Calculated properties

r²SCAN ΔSCF run on amorphous InGaZnO4 of low density (5.53 g/cm³), O atom (neighbours In at 2.09 Å (which has 5 O), In at 2.14 Å (4 O), In at 2.21 Å (5 O), In at 2.21 Å (6 O)), defect-free, quenched sample 7 (remark: not checked against measurements; a learned potential made the glass) finished: oxygen 1s core-level binding energy minus its mean value in the film without defects = 0.01 eV
PBEsol ΔSCF on HSE06 geometries run on HfO2/SiO2 on Si(001) (model 2), O atom (bonded to 5 Hf at 2.11 to 2.82 Å; 3.6 Å into the amorphous HfO2 from the SiO2/HfO2 interface nearest the channel's lower face) in a stack (remark: atoms' shifts narrowly missed their lab check; one small model of the interface; includes this model's interface dipole) finished: O 1s core-level shift relative to the mean binding energy inside the amorphous SiO2 on the channel's top face = -2.20 eV, initial-state contribution to the O 1s core-level shift relative to the mean line position inside the amorphous SiO2 on the upper face of the channel = -0.73 eV, O 1s final-state shift vs. the mean peak position inside the a-SiO2 on the channel's top face = -1.47 eV
HSE06 ΔSCF on r²SCAN+rVV10 geometries run on dehydrated a-SiO2 (strained, exposed Si sites, 1.4 free OH nm⁻²), O atom (bonded to C, and to Si of the surface) of intact adsorbed benzaldehyde, coverage 0.69 per nm² (remark: not checked against measurements; one small patch, and a learned potential made the glass; the surface is metastable, as it has a lower form; at best metastable, as a reacted form is lower) finished: core-level O 1s binding-energy shift (relative to O bonded to C in gaseous benzaldehyde) = 1.96 eV
r²SCAN ΔSCF on r²SCAN+rVV10 geometries run on Si(100)-(2×1), with one Cl on each dimer atom, O atom (in C3H6O2; bonded to C, and to Si of the surface) of reacted EtCOOH (inserted into a surface Si-Si bond), coverage 0.85 per nm² (remark: not checked against measurements; other products may be lower) finished: core-level O 1s binding-energy shift (relative to O bonded to C in gaseous EtCOOH) = -0.86 eV, initial-state part of the O 1s shift (relative to O bonded to C in gaseous EtCOOH) = 1.83 eV, final-state (screening) part of the O 1s shift (relative to O bonded to C in gaseous EtCOOH) = -2.69 eV
PBEsol ΔSCF on r²SCAN+rVV10 geometries run on hydroxylated monoclinic HfO2(-111), with 2.3 terminal OH and 2.3 bridging OH per nm², O atom (in HHfI2O; bonded to H and Hf, and to Hf of the surface) of the adsorbed product of the step O-HfI3* + H2O → O-HfI2(OH)* + HI (earlier: HfI4 binds at O-H and loses I as HI), coverage 0.76 per nm² (remark: not checked against measurements; the product may have lower forms) finished: O 1s core-level shift with respect to O bound to 2 H atoms in gaseous H2O = -3.00 eV
PBEsol ΔSCF on r²SCAN geometries run on amorphous Al2O3 between TaN(001) electrodes with 4.8 more O per nm², added O atom (bonded to 4 Ta at 2.02 to 2.05 Å; 3.3 Å into the electrode from the electrode's outer plane) at interstitial O (3.3 Å into the electrode from the electrode's outer plane) in a stack (remark: atoms' shifts narrowly missed their lab check; one small model of the interface; the stack has a lower, rebuilt form; includes a wider rearrangement of the stack; the shift's zero is unsure by a few tenths of an eV; includes this model's interface dipole) finished: O 1s binding energy shift with respect to the average in defect-free amorphous Al2O3 at 3–5.5 Å from the metal = -0.57 eV, initial-state O 1s binding-energy shift with respect to the mean peak position 3–5.5 Å from the metal in amorphous Al2O3 without the defect = 0.98 eV, O 1s core-level shift due to final-state effects, taking as reference the mean line 3 to 5.5 Å from the metal in the defect-free amorphous Al2O3 layer = -1.55 eV
PBEsol ΔSCF on r²SCAN geometries run on C-type yttria, complex formed by the O self-interstitial and a Si atom occupying an Y lattice site, charge +1, on the Y site with 6 O at 2.25 to 2.33 Å, atom: O with 1 O at 1.47 Å, 1 Si at 1.75 Å and 2 Y at 2.62 to 2.82 Å, part of the defect (remark: such values missed their lab check; less sure, as charge may have moved towards the hole) finished: O 1s binding energy shift with respect to the pristine bulk = 3.61 eV
PBEsol ΔSCF on r²SCAN geometries run on Mo(110)–amorphous Al2O3–Mo(110) junction with O added at an areal density of 6.2 nm⁻², O atom (bonded to 2 Al at 1.75 to 1.83 Å and 1 Mo at 2.17 Å; bonded to the added Mo; 3.7 Å into the amorphous Al2O3 from the electrode's outer plane) at Mo on Al's site (1.9 Å into the amorphous Al2O3 from the electrode's outer plane) in a stack (remark: atoms' shifts narrowly missed their lab check; one small model of the interface; the stack has a lower, rebuilt form; includes a wider rearrangement of the stack; the shift's zero is unsure by a few tenths of an eV) finished: O 1s binding energy shift with respect to the average in defect-free amorphous Al2O3 at 3–5.5 Å from the metal = -1.15 eV, initial-state O 1s binding-energy shift with respect to the mean peak position 3–5.5 Å from the metal in amorphous Al2O3 without the defect = -0.56 eV, O 1s core-level shift due to final-state effects, taking as reference the mean line 3 to 5.5 Å from the metal in the defect-free amorphous Al2O3 layer = -0.59 eV